| crystal | case | theory | remark | segregation energy relative to the equivalent site in bulk RuAl (negative if bound), most stable site [eV] |
|---|---|---|---|---|
| W on the Ru site at the Σ3 (112)[1-10] symmetric tilt grain boundary of CsCl-type RuAl | solute coverage 1.15 atoms/nm² | GGA-PBEsol | not checked against measurements | -0.72 |